Calculated properties

1. non-crystalline In–Ga–Zn oxide with [In]:[Ga]:[Zn] = 3:2:1, nearest metal to an H on metal at an O vacancy holding two H (charge +2): LAK ΔSCF on r2SCAN geometries (remark: not checked against measurements; a learned potential made the glass) Ga 2p ΔBE spread (1σ over the 4 selected sites that are Ga) 0.12 eV